Simulation summary

amorphous indium gallium zinc oxide with an atomic ratio of In:Ga:Zn = 1:1:2, O atom (bonded to 1 In and 2 Ga; to 1 In, 2 Ga and 1 Zn without the defect; 3.00 Å from the defect) at interstitial H (charge +1; as a hydroxyl; nearest metals Zn at 2.3 Å, Zn at 2.6 Å, Zn at 2.6 Å, In at 2.7 Å and In at 2.8 Å) | LAK on r2SCAN geometries (remark: such values missed their lab check; a learned potential made the glass) | quadrupole coupling C_Q of ¹⁷O: 3.70 MHz
amorphous indium gallium zinc oxide with an atomic ratio of In:Ga:Zn = 2:3:1, O atom (bonded to 3 Ga; 3.17 Å from the defect) at an O vacancy (charge 0; the missing O was bonded to 1 In, 1 Ga and 1 Zn; nearest metals Ga at 1.4 Å, Zn at 2.0 Å, In at 2.0 Å, In at 3.3 Å and Zn at 3.4 Å) | HSE06 on r2SCAN geometries (remark: such values missed their lab check; a learned potential made the glass) | quadrupole coupling C_Q of ¹⁷O: 5.27 MHz
amorphous indium gallium zinc oxide with an atomic ratio of In:Ga:Zn = 4:1:1, O atom (bonded to 4 In; 3.94 Å from the defect) at interstitial H (charge -1; as H on metal; nearest metals In at 1.8 Å, In at 1.9 Å, Zn at 3.1 Å, In at 3.3 Å and Ga at 3.3 Å) | r²SCAN (remark: such values missed their lab check; a learned potential made the glass; usually not the lowest form at this charge) | quadrupole coupling C_Q of ¹⁷O: -1.93 MHz | field-gradient asymmetry η: 0.36
amorphous indium-gallium oxide (1:2 In:Ga), O atom (bonded to 3 Ga; 3.08 Å from the defect) at an O vacancy (charge +2; the missing O was bonded to 1 In and 2 Ga; nearest metals Ga at 1.8 Å, Ga at 2.2 Å, In at 2.7 Å, Ga at 3.5 Å and Ga at 3.5 Å) | r²SCAN (remark: such values missed their lab check; a learned potential made the glass; includes a lasting rearrangement of the glass) | quadrupole coupling C_Q of ¹⁷O: 4.77 MHz | field-gradient asymmetry η: 0.60
amorphous In-Ga-Zn oxide (In:Ga:Zn = 4:2:3), O atom (neighbours In at 2.05 Å (which has 5 O), In at 2.06 Å (5 O), In at 2.14 Å (5 O); 2.54 Å from the defect) at an O vacancy holding one H (charge -1; as H on metal; the missing O was bonded to 3 In and 1 Zn; nearest metals In at 1.9 Å, In at 2.2 Å, In at 2.2 Å, In at 2.4 Å and Zn at 2.9 Å) | r²SCAN (remark: such values missed their lab check; a learned potential made the glass; it may ionize in a larger cell; metals trap two of the electrons, and in HSE06 such forms are almost never as stable as charge +1) | quadrupole coupling C_Q of ¹⁷O: 3.07 MHz | field-gradient asymmetry η: 0.27
amorphous indium gallium zinc oxide with an atomic ratio of In:Ga:Zn = 5:1:6, O atom (bonded to 4 In; 3.41 Å from the defect) at an O vacancy (charge 0; the missing O was bonded to 3 In and 1 Zn; nearest metals In at 1.5 Å, Zn at 1.8 Å, In at 2.3 Å, In at 2.9 Å and Zn at 3.3 Å) | LAK on r2SCAN geometries (remark: such values missed their lab check; a learned potential made the glass) | quadrupole coupling C_Q of ¹⁷O: -1.49 MHz
amorphous InGaZnO₄, O atom (bonded to 1 In, 1 Ga and 1 Zn; 2.93 Å from the defect) at interstitial H (charge -1; as a hydroxyl; nearest metals In at 2.4 Å, Zn at 2.5 Å, Ga at 2.6 Å, Zn at 2.9 Å and In at 3.0 Å) | LAK on r2SCAN geometries (remark: such values missed their lab check; a learned potential made the glass; the structure isn't a minimum in HSE06; it may ionize in a larger cell; metals trap two of the electrons, and in HSE06 such forms are almost never as stable as charge +1) | quadrupole coupling C_Q of ¹⁷O: 5.02 MHz
amorphous indium-gallium oxide (1:5 In:Ga), O atom (bonded to 2 In and 2 Ga at 1.93 to 2.22 Å), quenched, defect-free, sample ID 2 | r2SCAN with semicore states (remark: such values missed their lab check; a learned potential made the glass) | quadrupole coupling C_Q of ¹⁷O: 3.78 MHz
amorphous indium gallium zinc oxide with an atomic ratio of In:Ga:Zn = 2:1:1, O atom (of a hydroxyl; neighbours In at 2.18 Å (which has 5 O), In at 2.28 Å (6 O), In at 2.38 Å (5 O); H at 0.977 Å; 0.98 Å from the defect) at interstitial H (charge +1; as a hydroxyl; nearest metals In at 2.6 Å, Ga at 2.6 Å, In at 2.7 Å, Ga at 2.8 Å and In at 2.8 Å) | r²SCAN (remark: such values missed their lab check; a learned potential made the glass) | quadrupole coupling C_Q of ¹⁷O: -5.78 MHz | field-gradient asymmetry η: 0.48
amorphous indium gallium zinc oxide with an atomic ratio of In:Ga:Zn = 5:1:3, O atom (bonded to 2 In and 1 Ga; 2.89 Å from the defect) at an O vacancy holding one H (charge +1; as H on metal; the missing O was bonded to 3 In and 1 Zn; nearest metals In at 2.0 Å, In at 2.2 Å, Zn at 2.2 Å, In at 2.7 Å and In at 3.5 Å) | HSE06 on r2SCAN geometries (remark: such values missed their lab check; a learned potential made the glass) | quadrupole coupling C_Q of ¹⁷O: 5.43 MHz
amorphous Ga₂O₃, O atom (bonded to 3 Ga; 3.35 Å from the defect) at an O vacancy holding one H (charge +1; as H on metal; the missing O was bonded to 3 Ga; nearest metals Ga at 1.7 Å, Ga at 1.8 Å, Ga at 2.4 Å, Ga at 3.0 Å and Ga at 3.1 Å) | HSE06 on r2SCAN geometries (remark: such values missed their lab check; a learned potential made the glass; includes a lasting rearrangement of the glass) | quadrupole coupling C_Q of ¹⁷O: 4.16 MHz
amorphous indium-zinc oxide (1:2 In:Zn), O atom (bonded to 2 In and 2 Zn; to 1 In and 3 Zn without the defect; 2.27 Å from the defect) at an O vacancy (charge +2; the missing O was bonded to 4 In; nearest metals In at 2.1 Å, In at 2.2 Å, In at 2.4 Å, In at 2.8 Å and Zn at 3.0 Å) | HSE06 on r2SCAN geometries (remark: such values missed their lab check; a learned potential made the glass; includes a lasting rearrangement of the glass) | quadrupole coupling C_Q of ¹⁷O: 3.23 MHz
amorphous In-Ga oxide (In:Ga = 3:1), O atom (bonded to 2 In and 1 Ga; 2.78 Å from the defect) at interstitial H (charge +1; as a hydroxyl; nearest metals In at 2.5 Å, In at 2.7 Å, In at 2.7 Å, In at 2.9 Å and In at 3.0 Å) | LAK on r2SCAN geometries (remark: such values missed their lab check; a learned potential made the glass; includes a lasting rearrangement of the glass) | quadrupole coupling C_Q of ¹⁷O: 4.86 MHz
amorphous indium-gallium oxide (1:1 In:Ga), O atom (bonded to 1 In and 2 Ga; 3.42 Å from the defect) at an O vacancy (charge 0; the missing O was bonded to 2 In and 1 Ga; nearest metals In at 1.8 Å, In at 2.3 Å, Ga at 3.0 Å, Ga at 3.1 Å and Ga at 3.3 Å) | LAK on r2SCAN geometries (remark: such values missed their lab check; a learned potential made the glass) | quadrupole coupling C_Q of ¹⁷O: 4.09 MHz
amorphous indium gallium zinc oxide with an atomic ratio of In:Ga:Zn = 1:3:2, O atom (bonded to 1 Ga and 3 Zn at 1.84 to 2.10 Å), quenched, defect-free, sample ID 4 | HSE06 on r2SCAN geometries (remark: such values missed their lab check; a learned potential made the glass) | quadrupole coupling C_Q of ¹⁷O: -1.86 MHz
amorphous indium-zinc oxide (1:5 In:Zn), O atom (bonded to 1 In and 3 Zn at 1.92 to 2.25 Å) (the higher in coupling of 2 such), quenched, defect-free, sample ID 1 | LAK on r2SCAN geometries (remark: such values missed their lab check; a learned potential made the glass) | quadrupole coupling C_Q of ¹⁷O: -1.47 MHz